Computed values

Within rev-vdW-DF2//r2SCAN+rVV10, the reaction S (adatom) + Si (top layer) → S (top layer) + Si (adatom) (incorporation of an adatom) on clean Si(001)-2×1 at an in-plane strain of −3.0% (slab model with a 2.22 nm² lateral cell) (remark: not checked against measurements) is found to have a ΔE_inc (negative if favourable) of 0.08 eV.

Within RPBE//r2SCAN+rVV10, the reaction Pb (adatom) + Sb (top layer) → Pb (top layer) + Sb (adatom) (incorporation of an adatom) on clean Si(001)-2×1 terminated by a monolayer of Sb (slab model with a 2.36 nm² lateral cell) (remark: not checked against measurements; includes a rearrangement of the surface) is found to have a ΔE_inc (negative if favourable) of 0.78 eV.

Within rev-vdW-DF2//r2SCAN+rVV10, the reaction Zn (adatom) + Ga (top layer) → Zn (top layer) + Ga (adatom) (incorporation of an adatom) on clean GaSb(110) surface (slab model with a 1.58 nm² lateral cell) (remark: not checked against measurements; includes a rearrangement of the surface) is found to have a ΔE_inc (negative if favourable) of -0.18 eV.

The reaction Te (adatom) + As (top layer) → Te (top layer) + As (adatom) (incorporation of an adatom) on clean InAs(110) (1.57 nm² cell) was studied in ωB97M-V//r2SCAN+rVV10 (remark: not checked against measurements), where its ΔE_inc (negative if favourable) equals 0.14 eV.